regular O atom near the a-Al2O3/a-In3GaZn2O8 interface, 2.0 Å into the amorphous Al2O3 from interface 1, total charge +1, reaction: O-H → H on another O, sought towards the channel's middle; HISS (remark: one path at one site in one model; not checked against measurements); forward activation energy: 1.97 eV; reverse barrier: 1.14 eV; ΔE_rxn: 0.83 eV